Computed values

Crystal	Case	Method	Remark	Result
Ta-site Cu in amorphous Ru₃₇Ta₃₇N₂₆	avg. over sites	PBEsol on r2SCAN geometries	not checked against measurements; a learned potential made the glass; some hops don't start from their lowest state; only 2 sites gave a value; sites were chosen for an easy hop of the host's atom	Em into a neighbouring V_Ta 0.32 eV
Ta-site Si in amorphous Ta₂N	avg. over sites	PBEsol on r2SCAN geometries	not checked against measurements; a learned potential made the glass; some hops don't start from their lowest state; sites were chosen for an easy hop of the host's atom	Em into a neighbouring V_Ta 0.27 eV
Ru on Ta's site in amorphous Ta36Si14N50	mean over sites	DFT-r2SCAN	not checked against measurements; a learned potential made the glass; only 1 site gave a value; sites were chosen for an easy hop of the host's atom	Em into a neighbouring V_Ta 1.29 eV
Mo on Ta's site in amorphous Ta50Si20N30	mean over sites	DFT-r2SCAN	not checked against measurements; a learned potential made the glass; the electronic state varies in some hops; sites were chosen for an easy hop of the host's atom	Em into a neighbouring V_Ta 1.76 eV; vacancy-hop activation energy relative to Ta self-diffusion (migration barrier difference minus binding energy) -0.15 eV
Ge on Ta's site in amorphous Ta2N	mean over sites	PBEsol on r2SCAN geometries	not checked against measurements; a learned potential made the glass; only 1 site gave a value; sites were chosen for an easy hop of the host's atom	Em into a neighbouring V_Ta 0.14 eV
Ta-site Na in amorphous Ta₅₀N₃₂O₁₈	avg. over sites	PBEsol on r2SCAN geometries	not checked against measurements; a learned potential made the glass; other atoms move most in some hops; some hops don't start from their lowest state; sites were chosen for an easy hop of the host's atom	Em into a neighbouring V_Ta 0.31 eV; vacancy-hop activation energy relative to Ta self-diffusion (migration barrier difference minus binding energy) -1.60 eV
Y on Ta's site in amorphous TaN	mean over sites	DFT-r2SCAN	not checked against measurements; a learned potential made the glass; other atoms move most in some hops; some hops don't start from their lowest state; sites were chosen for an easy hop of the host's atom	Em into a neighbouring V_Ta 0.18 eV; vacancy-hop activation energy relative to Ta self-diffusion (migration barrier difference minus binding energy) -2.42 eV
Ta-site Au in amorphous Ta₅₀C₂₅N₂₅	avg. over sites	DFT-r2SCAN	not checked against measurements; a learned potential made the glass; some hops don't start from their lowest state; only 2 sites gave a value; sites were chosen for an easy hop of the host's atom	Em into a neighbouring V_Ta 0.12 eV
Ta-site Ge in amorphous Ru₅₀Ta₅₀	avg. over sites	PBEsol on r2SCAN geometries	not checked against measurements; a learned potential made the glass; only 2 sites gave a value; sites were chosen for an easy hop of the host's atom	Em into a neighbouring V_Ta 0.41 eV
Ta-site Ir in amorphous Ru₃₇Ta₃₇N₂₆	avg. over sites	PBEsol on r2SCAN geometries	not checked against measurements; a learned potential made the glass; only 2 sites gave a value; sites were chosen for an easy hop of the host's atom	Em into a neighbouring V_Ta 0.65 eV
Ta-site B in amorphous Ta₄N₅	avg. over sites	RPBE on r2SCAN geometries	not checked against measurements; a learned potential made the glass; some hops don't start from their lowest state; sites were chosen for an easy hop of the host's atom	Em into a neighbouring V_Ta 0.84 eV
Ta-site Sn in amorphous Ta₅₀Si₂₀N₃₀	avg. over sites	PBEsol on r2SCAN geometries	not checked against measurements; a learned potential made the glass; some hops end in hardly any well; sites were chosen for an easy hop of the host's atom	Em into a neighbouring V_Ta 0.73 eV; vacancy-hop activation energy relative to Ta self-diffusion (migration barrier difference minus binding energy) -1.59 eV
Ta-site La in amorphous Ta₅₀Si₂₀N₃₀	avg. over sites	RPBE on r2SCAN geometries	not checked against measurements; a learned potential made the glass; some hops end in hardly any well; only 1 site gave a value; sites were chosen for an easy hop of the host's atom	Em into a neighbouring V_Ta 1.04 eV; vacancy-hop activation energy relative to Ta self-diffusion (migration barrier difference minus binding energy) -1.64 eV
Ta-site Mo in amorphous Ta₅₀N₃₂O₁₈	avg. over sites	PBEsol on r2SCAN geometries	not checked against measurements; a learned potential made the glass; the electronic state varies in some hops; sites were chosen for an easy hop of the host's atom	Em into a neighbouring V_Ta 1.53 eV
Ta-site Ga in amorphous TaN	avg. over sites	PBEsol on r2SCAN geometries	not checked against measurements; a learned potential made the glass; other atoms move most in some hops; only 2 sites gave a value; sites were chosen for an easy hop of the host's atom	Em into a neighbouring V_Ta 0.32 eV
Ta-site W in amorphous Ta₄N	avg. over sites	PBEsol on r2SCAN geometries	not checked against measurements; a learned potential made the glass; sites were chosen for an easy hop of the host's atom	Em into a neighbouring V_Ta 1.18 eV
Ta-site Re in amorphous Ta₃₆Si₁₄N₅₀	avg. over sites	PBEsol on r2SCAN geometries	not checked against measurements; a learned potential made the glass; the electronic state varies in some hops; only 1 site gave a value; sites were chosen for an easy hop of the host's atom	Em into a neighbouring V_Ta 1.66 eV; vacancy-hop activation energy relative to Ta self-diffusion (migration barrier difference minus binding energy) 1.69 eV
Ta-site Sn in amorphous Ta₇₅Si₂₅	avg. over sites	RPBE on r2SCAN geometries	not checked against measurements; a learned potential made the glass; some hops end in hardly any well; only 2 sites gave a value; sites were chosen for an easy hop of the host's atom	Em into a neighbouring V_Ta 0.42 eV; vacancy-hop activation energy relative to Ta self-diffusion (migration barrier difference minus binding energy) -0.31 eV
Cu on Ta's site in amorphous Ta50Si20N30	mean over sites	PBEsol on r2SCAN geometries	not checked against measurements; a learned potential made the glass; some hops end in hardly any well; sites were chosen for an easy hop of the host's atom	Em into a neighbouring V_Ta 0.45 eV; vacancy-hop activation energy relative to Ta self-diffusion (migration barrier difference minus binding energy) -1.37 eV
Ta-site Ir in amorphous Ru₅₀Ta₅₀	avg. over sites	RPBE on r2SCAN geometries	not checked against measurements; a learned potential made the glass; only 2 sites gave a value; sites were chosen for an easy hop of the host's atom	Em into a neighbouring V_Ta 1.57 eV
W on Ta's site in amorphous Ta36Si14N50	mean over sites	RPBE on r2SCAN geometries	not checked against measurements; a learned potential made the glass; only 1 site gave a value; sites were chosen for an easy hop of the host's atom	Em into a neighbouring V_Ta 1.60 eV
Ta-site Pd in amorphous Ta₄N₅	avg. over sites	DFT-r2SCAN	not checked against measurements; a learned potential made the glass; sites were chosen for an easy hop of the host's atom	Em into a neighbouring V_Ta 0.84 eV
Li on Ta's site in amorphous Ta2N	mean over sites	DFT-r2SCAN	not checked against measurements; a learned potential made the glass; only 2 sites gave a value; sites were chosen for an easy hop of the host's atom	Em into a neighbouring V_Ta 0.37 eV; vacancy-hop activation energy relative to Ta self-diffusion (migration barrier difference minus binding energy) -0.61 eV
Ta-site Sn in amorphous Ru₃₇Ta₃₇N₂₆	avg. over sites	DFT-r2SCAN	not checked against measurements; a learned potential made the glass; only 1 site gave a value; sites were chosen for an easy hop of the host's atom	Em into a neighbouring V_Ta 0.89 eV
P on Ta's site in amorphous Ta4N5	mean over sites	RPBE on r2SCAN geometries	not checked against measurements; a learned potential made the glass; sites were chosen for an easy hop of the host's atom	Em into a neighbouring V_Ta 1.08 eV
Ta-site Ag in amorphous Ta₄N₅	avg. over sites	PBEsol on r2SCAN geometries	not checked against measurements; a learned potential made the glass; only 1 site gave a value; sites were chosen for an easy hop of the host's atom	Em into a neighbouring V_Ta 1.23 eV
Ta-site Mo in amorphous Ta₅₀C₂₅N₂₅	avg. over sites	PBEsol on r2SCAN geometries	not checked against measurements; a learned potential made the glass; the electronic state varies in some hops; sites were chosen for an easy hop of the host's atom	Em into a neighbouring V_Ta 1.31 eV; vacancy-hop activation energy relative to Ta self-diffusion (migration barrier difference minus binding energy) 0.17 eV
Ta-site In in amorphous TaN	avg. over sites	RPBE on r2SCAN geometries	not checked against measurements; a learned potential made the glass; other atoms move most in some hops; only 1 site gave a value; sites were chosen for an easy hop of the host's atom	Em into a neighbouring V_Ta 0.91 eV
Al on Ta's site in amorphous Ta50Si20N30	mean over sites	DFT-r2SCAN	not checked against measurements; a learned potential made the glass; some hops end in hardly any well; sites were chosen for an easy hop of the host's atom	Em into a neighbouring V_Ta 0.62 eV; vacancy-hop activation energy relative to Ta self-diffusion (migration barrier difference minus binding energy) -1.58 eV
Ta-site Si in amorphous Ta₅₀N₃₂O₁₈	avg. over sites	DFT-r2SCAN	not checked against measurements; a learned potential made the glass; some hops don't start from their lowest state; sites were chosen for an easy hop of the host's atom	Em into a neighbouring V_Ta 1.41 eV
Ta-site Mg in amorphous Ta₅₀N₃₂O₁₈	avg. over sites	DFT-r2SCAN	not checked against measurements; a learned potential made the glass; other atoms move most in some hops; sites were chosen for an easy hop of the host's atom	Em into a neighbouring V_Ta 0.41 eV; vacancy-hop activation energy relative to Ta self-diffusion (migration barrier difference minus binding energy) -1.34 eV
Ta-site Ir in amorphous TaN	avg. over sites	RPBE on r2SCAN geometries	not checked against measurements; a learned potential made the glass; some hops don't start from their lowest state; sites were chosen for an easy hop of the host's atom	Em into a neighbouring V_Ta 0.51 eV